Within MS2, tetragonal Mo2WAl (P4/mmm, #123) (in the unit cell of Ti2WAl) is found to have a density of states within about 0.2 eV of the Fermi level of 1.263 states/eV per atom and a mean Fermi velocity of 2.480 10⁵ m/s. tetragonal WRu3 (P4/mmm, #123) was studied in DFT-r2SCAN, where its density of states within about 0.2 eV of the Fermi level equals 0.922 states/eV per atom, its Drude plasma energy (mean over directions) equals 7.224 eV, its Drude plasma energy (in the basal plane) equals 7.835 eV, its Drude plasma energy (along c) equals 5.812 eV, its resistivity times mean free path, ρλ (mean over directions) equals 5.885 10⁻¹⁶ Ω m² and its resistivity times mean free path, ρλ (in the basal plane) equals 4.854 10⁻¹⁶ Ω m². Within AM05+SOC, Co3Ga (Fm-3m) (remark: doubtful: the run may have ended in a false, metastable or unconverged electronic or spin state) is found to have a density of states within about 0.2 eV of the Fermi level of 2.782 states/eV per atom, a largest spin moment on one atom of 0.791 μB and a largest orbital moment on one atom, in size of 0.078 μB. cubic Cu7Te (Fm-3m, #225) (in the unit cell of Pd7Te) was studied in vdW-DF3-opt1, where its density of states within about 0.2 eV of the Fermi level equals 0.384 states/eV per atom. tetragonal FeCoS2 (P-4m2, #115) (in the unit cell of MnCoS2) was studied in SOGGA, where its density of states within about 0.2 eV of the Fermi level equals 0.460 states/eV per atom and its mean Fermi velocity equals 3.580 10⁵ m/s. orthorhombic TiAu5 (Cmmm, #65) (at a pressure of 10 GPa) was studied in DFT-r2SCAN, where its density of states within about 0.2 eV of the Fermi level equals 0.531 states/eV per atom, its spin polarisation near the Fermi level equals 25.51 % and its largest spin moment on one atom equals 0.752 μB. tetragonal Hf2WSb (P4/mmm, #123) was studied in WC, where its density of states within about 0.2 eV of the Fermi level equals 0.714 states/eV per atom and its mean Fermi velocity equals 4.165 10⁵ m/s. hexagonal SrPt5 (P6/mmm, #191) (+2.4% biaxial (10-10) strain at constant perpendicular cell length) was studied in WC, where its density of states within about 0.2 eV of the Fermi level equals 0.664 states/eV per atom, its energy relative to the unstrained cell equals 27.14 meV/atom and its mean in-plane stress, positive in tension equals 9.051 GPa. Within DFT (LDA), monoclinic TiCr5 (C2/m, #12) ((010) in-plane biaxial strain of -2.4%) is found to have a density of states within about 0.2 eV of the Fermi level of 0.672 states/eV per atom. Within BEEF-vdW, tetragonal Y3PtZn2 (P4/mmm, #123) is found to have a density of states within about 0.2 eV of the Fermi level of 0.694 states/eV per atom. body-centered cubic elemental ruthenium was studied in DFT-r2SCAN, where its density of states within about 0.2 eV of the Fermi level equals 1.866 states/eV per atom, its mean Fermi velocity equals 3.836 10⁵ m/s and its energy relative to the hcp structure equals 658.9 meV/atom. Within PBEsol+SOC, Ag4SnSb (P4/mmm) (+1.5% biaxial strain in the (110) plane, other dimensions held) is found to have a density of states within about 0.2 eV of the Fermi level of 0.342 states/eV per atom.